| Crystal | Space group | Theory | Calculated direct gap Eg,dir [eV] |
|---|---|---|---|
| cubic SrF2 | Fm-3m | RPBE | 6.809 |